Calculations on BaGeF6 [R-3] with HSE06 yield a theoretical least direct gap of 8.85 eV, a density of 3.71 g/cm³ and an energy above competing phases of 26 meV/atom. Experimentally, BaGeF6 (R-3m) has a density of 4.56 g/cm³.
With r²SCAN+U, we obtain for ScNi2SbO6 [R3, #146] a theoretical least direct gap of 3.51 eV.
With r²SCAN+rVV10, we obtain for Au3Ac3Sb4 [I-43d, #220] a theoretical least direct gap of 0.81 eV.
With r²SCAN+rVV10, we obtain for Cs2AgPS4 [Fddd] a theoretical least direct gap of 2.84 eV.
Calculations on K2Bi2SnSe6 [P-31m] with HSE06 yield a theoretical least direct gap of 1.67 eV.
Calculations on MgCaC [Pnma, #62] with r²SCAN yield a theoretical least direct gap of 0.81 eV.
Calculations on LiRb2As [Cmcm, #63] with HSE06 yield a theoretical least direct gap of 1.37 eV.
With r²SCANh, we obtain for Pb2ZrSnO6 [R3m] a theoretical least direct gap of 4.17 eV, a density of 8.47 g/cm³ and an energy above competing phases of 48 meV/atom.